We ran DFT-PBEsol on Y5Ni2 (C2/c) and found that its calculated bandgap energy is 0.00 eV.
We ran DFT-HSE06 on NdBiAl2O6 (R3) (remark: 4f levels left out) and found that its calculated bandgap energy is 4.48 eV.
We ran DFT-HSE06 on GeSiTe3 (P21/c) and found that its calculated bandgap energy is 1.48 eV.
Measurements on GeTe2 (phase not stated) find an optical gap of 0.84 eV (film, annealed at 60 °C, partly crystallised, Tauc plot). We ran DFT-HSE06 on germanium ditelluride (Fdd2) and found that its calculated bandgap energy is 1.28 eV.
We ran r²SCAN+rVV10 on Li5Sr3Cd2 (P4/mbm) and found that its calculated bandgap energy is 0.00 eV.
When Lu12MnTa3O28 (C2) is calculated with DFT-HSE06, the calculated bandgap energy is 0.83 eV.
When MgCd3S4 (P-43m) is calculated with evGW0, the calculated bandgap energy is 3.27 eV.
When Pr6SiP4 (Cmcm) is calculated with r²SCAN+rVV10 (remark: 4f levels left out), the calculated bandgap energy is 0.00 eV.
When Zr2CBi2 (R-3m) is calculated with r²SCAN+rVV10, the calculated bandgap energy is 0.00 eV.
We ran DFT-HSE06 on Cu2SnSeS2 (Cc) and found that its calculated bandgap energy is 0.58 eV.
We ran GW (G0W0@HSE06) on Au2SiO3 (P212121) (start: HSE06) and found that its calculated bandgap energy is 2.33 eV.
We ran DFT-PBEsol on TiW3 (Fm-3m) and found that its calculated bandgap energy is 0.00 eV.